First-principles data

compound & symmetry & system & theory & remark & result \\
\hline
wurtzite ZnO & P63mc & Ir on Zn's site, in its lowest form at each charge & HSE06 hybrid DFT & not checked against measurements & transition level above the valence band top at a hydrostatic volume change of -1.5% (+2/+1) 1.473 eV; transition level above the valence band top at a hydrostatic volume change of +1.5% (+2/+1) 1.531 eV; transition level above the valence band top at -2% biaxial strain in the (001) plane (+2/+1) 1.485 eV; transition level above the valence band top at +2% biaxial strain in the (001) plane (+2/+1) 1.546 eV; transition level above the valence band top at -1% strain under uniaxial stress along [100] in the most favourable orientation (+2/+1) 1.508 eV; transition level above the valence band top at +1% strain under uniaxial stress along [100] in the most favourable orientation (+2/+1) 1.489 eV \\
NH3-assisted oxidation by H2O2 in water of the Ge-Si bond in a Ge(SiH3)3-SiH3 cluster representing SiGe & - & microsolvated by 3 additional waters, 1 M etchant with its components preassociated, oxidation via a stepwise route & PBE0-D3(BJ)/SMD//B3LYP-D4 & this method missed its lab check; the change with temperature is unreliable; ωB97M-V's barriers for Ge and SiGe are far above those from measured etch rates & log10 of the Eyring rate per bond in s⁻¹ (80 °C, 1 mol/L of preassociated etchant) 1.5 \\
the gas-phase addition RuOF4 + N2H4 → Ru(NH2NH)(OH)F4 & - & - & ωB97X-D3(BJ) & spin-contaminated & H-N distance (broken bond, in the product) 4.27 Å; H-N Mayer bond order (broken bond, in the product) 0.00; Ru-N distance (new bond in the product) 2.03 Å; Ru-N Mayer bond order (new bond in the product) 0.68; H-O distance (new bond in the product) 0.97 Å; H-O Mayer bond order (new bond in the product) 0.93 \\
amorphous ternary oxide containing indium and gallium in a mole ratio of 1 to 5 & - & O atom (bonded to 1 In and 2 Ga; 3.75 Å from the defect) at an O vacancy holding one H (charge +1; as H on metal; the missing O was bonded to 1 In and 2 Ga; nearest metals Ga at 1.6 Å, Ga at 2.0 Å, In at 2.5 Å, Ga at 3.3 Å and Ga at 3.6 Å) & HSE06 on r2SCAN geometries & such values missed their lab check; a learned potential made the glass & quadrupole coupling C_Q of ¹⁷O 5.86 MHz \\
bare TiO2(110) in the rutile structure & - & ordered monolayer of the carboxylic acid C13H26O2 (R-COOH → RCOO* + H*, R = dodecyl, H* on a surface anion) & BEEF-vdW on rev-vdW-DF2 geometries & not checked against measurements; sensitive to the slab's thickness; a small difference, which magnifies errors; at one density or more, not every molecule is bonded to the surface; at one density or more, protons moved, so the layer isn't quite the equation's product & reaction energy per added molecule (on going from 3.49 to 5.23 per nm², negative if favourable) -1.1 eV \\
fluorinated (-111) facet of m-HfO2 carrying 18.3 F per square nanometre & - & reaction HfBr3* + F* + HBr(g) → HfBr4* + HF(g) at a top Hf atom (originally bonded to 6 F; already out on the surface, 6.3 Å from its lattice site), surface: rebuilt, cell area: 1.31 nm² & ωB97M-V//r2SCAN+rVV10 & not checked against measurements; a state may be metastable; the surface has many rebuilt forms, and lower ones may exist; the surface is metastable, as it has a lower form & reaction energy of the ligand's uptake 0.50 eV \\
ferroelectric orthorhombic hafnium oxide & - & complex of the O vacancy and a Ti atom occupying a Hf lattice site, charge -1, spin 1/2, on the O site with 4 Hf at a mean 2.18 Å, about C1 symmetry, nucleus: O with 3 Hf at 2.09 to 2.25 Å and 1 Ti at 2.13 Å, 2.13 Å from the atom with the most spin & DD-PBE0 on HSE06 geometries & the electron may be partly the host's own & isotropic ¹⁷O hyperfine coupling a 1.35 MHz; axial ¹⁷O hyperfine coupling b (A∥ = a + 2b) -2.54 MHz; quadrupole coupling eQVzz/h of ¹⁷O -1.22 MHz; net spin on the atom (in its Voronoi cell) 0.027 electrons \\
BN & F-43m & C on B's site next to interstitial H, charge -2, C1 but nearly Cs symmetry & HSE06 at r2SCAN's lattice & - & bond length H-C (at the defect) 1.032 Å \\